Formula; System; Functional; Shortest Ni-Rh contact [Å]; q_Bader(Ni solute) [e]; Grain boundary expansion relative to the clean boundary, measured along the boundary normal [Å]
Ni at the Σ9 (114)[1-10] symmetric tilt grain boundary in fcc Rh; substituting for Rh, 0.82 solute atoms per nm²; DFT (r2SCAN); 2.51; 0.22; -0.01